DFT results

crystal & space group & method & formation energy per atom [eV/atom] \\
\hline
Ba$_3$CdGa$_2$Si$_3$ & P$\bar{6}$2m & r²SCAN & -0.52 \\